Computed values

With rev-vdW-DF2//r2SCAN+rVV10, we obtain for the etch step *InF + HF(g) → *InF-F + H (on 1 As) (HF splitting its H-F bond; once the site has reacted with 1 HF) on bare In0.5Ga0.5As(110) (1.46 nm² cell) (remark: not checked against measurements; other bonds change too; the alloy is an ordered stand-in; the product isn't quite the equation's) an energy of the product state with respect to the non-interacting reactants of -0.56 eV.
Calculations on In-substituted wurtzite GaN (16.7% cation-site substitution) (film orientation (0001), +1% biaxial strain, single quasi-random Ga<sub>40</sub>In<sub>8</sub>N<sub>48</sub> supercell, lowest unconstrained path located for switching 48 formula units) with DFT (r2SCAN) (remark: not checked against measurements) yield a polarization switching barrier of 107.3 meV per formula unit.
Calculations on an In atom (bonded to 5 O; 3.69 Å from the defect) at interstitial H (charge -1; as H on metal; nearest metals Ga at 1.7 Å, Zn at 2.2 Å, In at 2.2 Å, Zn at 2.8 Å and In at 3.1 Å) in amorphous In-Ga-Zn oxide (In:Ga:Zn = 1:1:2) with HSE06 on r2SCAN geometries (remark: such values missed their lab check, which had only other elements; a learned potential made the glass; usually not the lowest form at this charge) yield a ¹¹⁵In nuclear quadrupole coupling constant (C_Q) of 282 MHz.
With HISS, we obtain for O added to a Si dangling bond backed by two C and one N, near the interface between nitrided SiO<sub>2</sub> and the (11-20) face of 4H-SiC (distance 0.7 Å from interface 2 into 4H-SiC) (remark: one site in one model; the site was built around H, so may be tight; a lower structure may be missing; the passivant also bonds to other atoms; not checked against measurements) an energy required to remove the O atom to a free neutral atom at fixed defect charge +1 of 2.52 eV.